{"formula": "Nb₃GeO₆", "sg": "P6₃22", "case": "-0.8% biaxial strain parallel to (0001)", "xc": "PBEsol", "density of electronic states g(E) within roughly 0.4 eV on either side of the Fermi level [states/eV per atom]": 0.422, "strain energy [meV/atom]": 2.388, "average in-plane normal stress (+ tensile, − compressive) [GPa]": -3.668}
{"formula": "AlGa₄BN₆", "sg": "P3m1", "xc": "PBEsol", "remark": "doubtful: the cell is unstable against strain in DFT", "elastic stiffness coefficient c44 [GPa]": 93.68, "Poisson's ratio νH in the Hill approximation": 0.350, "theoretical Vickers hardness (Hv, empirical model) [GPa]": 10.34, "polycrystalline longitudinal elastic wave velocity vl [km/s]": 7.430, "speed of sound (shear waves, polycrystal) [km/s]": 3.569, "θD^el [K]": 548.8}
{"formula": "HgZnCdMgTe₄", "sg": "Pmm2", "case": "under uniaxial strain of +1% in the [010] direction", "xc": "r²SCAN", "CBM effective mass [m0]": 0.10}
{"formula": "NiPd₂WGe₂", "sg": "P4̄m2", "xc": "SevenNet-l3i5 (machine-learned potential)", "average volume per atom [Å³/atom]": 15.0}
{"formula": "Al₂CuIr₂MnZr₂", "sg": "P4̄m2", "case": "P4̄m2 site ordering, fraction of unlike pairs = 100%", "xc": "PBEsol", "average volume per atom [Å³/atom]": 15.0}
{"formula": "cobaltous oxide (CoO)", "sg": "P4₂/mmc", "xc": "AM05", "remark": "doubtful", "magnetization M [μB per atom]": 0.28}
{"formula": "Al₂CuS₃I", "sg": "Cm", "case": "under uniaxial strain of +4.5% in the [100] direction", "xc": "PBEsol", "calculated min. direct gap [eV]": 1.481}
{"formula": "BaCrO4", "sg": "I41/a", "experiment": "BaCrO4 (Pnma): band gap 2.6 eV", "xc": "HSE06", "calculated energy band gap [eV]": 3.90}